Computed values

r²SCAN gives Na3ThF7 (Cm) a Th 6d PDOS per atom integrated over occupied states of 1.1, a barycentre of the filled part of the Th 6d band referenced to the valence band edge E_v of -2.07 eV, a Th 5f PDOS per atom integrated over occupied states of 0.6, a barycentre of the filled part of the Th 5f band referenced to the valence band edge E_v of -1.19 eV, a F 2p PDOS per atom integrated over occupied states of 5.6 and a barycentre of the filled part of the F 2p band referenced to the valence band edge E_v of -1.16 eV.